Simulation summary

* WFe₃Ir₄ (space group No. 12): r²SCAN states at Fermi level with spin-orbit coupling 0.63 per eV per atom, cohesive energy with spin-orbit coupling 6.04 eV/atom
* C30H32N2 (space group P-1): r2SCAN+rVV10 electron effective mass 4.10 m_e
* Zr₃CoIr₂Al₃ (space group No. 189): r²SCAN mean Bader basin volume (Zr) 13.5 Å³, mean Bader basin volume (Co) 25.5 Å³, mean Bader basin volume (Ir) 28.7 Å³, mean Bader basin volume (Al) 9.2 Å³
* Y₃NiAu (space group No. 12): r²SCAN nearest neighbours (Ni–Ni) 2.44 Å, nearest neighbours (Y–Ni) 2.69 Å, nearest neighbours (Au–Au) 2.86 Å